Within DFT-PBEsol, YNbAl4 in F-43m is found to have a longitudinal sound velocity vl (polycrystalline) of 6.932 km/s, a shear sound speed (polycrystalline) of 4.202 km/s and a ΘD (elastic) of 531.7 K.

TaNiCo4 in F-43m was studied in DFT-r2SCAN (remark: doubtful), where its longitudinal sound velocity vl (polycrystalline) equals 5.391 km/s, its shear sound speed (polycrystalline) equals 2.704 km/s and its ΘD (elastic) equals 395.5 K.

SrCa5S2Se4 in C2/m was studied in DFT-PBEsol, where its longitudinal sound velocity vl (polycrystalline) equals 5.221 km/s, its shear sound speed (polycrystalline) equals 3.098 km/s and its ΘD (elastic) equals 349.4 K.

TaRuCoMg in F-43m was studied in PET-OMat-S (machine-learned potential), where its longitudinal sound velocity vl (polycrystalline) equals 5.487 km/s, its shear sound speed (polycrystalline) equals 3.038 km/s and its ΘD (elastic) equals 412.8 K.

Zr3Cu2AuGa3Sn3 in P-1 was studied in DFT-PBEsol, where its longitudinal sound velocity vl (polycrystalline) equals 4.529 km/s, its shear sound speed (polycrystalline) equals 2.387 km/s and its ΘD (elastic) equals 303.7 K.

ordered CaMg0.5Zn0.5Ga2Al in C222 was studied in DFT-HSE06, where its longitudinal sound velocity vl (polycrystalline) equals 5.489 km/s, its shear sound speed (polycrystalline) equals 3.417 km/s and its ΘD (elastic) equals 410.6 K.

Within PET-OMat-S (machine-learned potential), In2Al3GaP4Sb2 in Cm is found to have a longitudinal sound velocity vl (polycrystalline) of 4.920 km/s, a shear sound speed (polycrystalline) of 2.746 km/s and a ΘD (elastic) of 309.2 K.

ordered VMo0.25W0.75 in Fmmm was studied in DFT-PBEsol, where its longitudinal sound velocity vl (polycrystalline) equals 5.464 km/s, its shear sound speed (polycrystalline) equals 2.639 km/s and its ΘD (elastic) equals 363.9 K.

Within DFT-PBEsol, CoCu3 in R-3m is found to have a longitudinal sound velocity vl (polycrystalline) of 5.428 km/s, a shear sound speed (polycrystalline) of 2.747 km/s and a ΘD (elastic) of 411.3 K.

InAlPSb in P2221 was studied in DFT-r2SCAN, where its longitudinal sound velocity vl (polycrystalline) equals 4.855 km/s, its shear sound speed (polycrystalline) equals 2.711 km/s and its ΘD (elastic) equals 298.6 K.

Within DFT-PBEsol, Fe2AlGe in P4/mmm is found to have a longitudinal sound velocity vl (polycrystalline) of 6.897 km/s, a shear sound speed (polycrystalline) of 3.878 km/s and a ΘD (elastic) of 571.9 K.

NaLi2P in Fm-3m was studied in PET-OMat-S (machine-learned potential), where its longitudinal sound velocity vl (polycrystalline) equals 6.360 km/s, its shear sound speed (polycrystalline) equals 3.788 km/s and its ΘD (elastic) equals 503.8 K.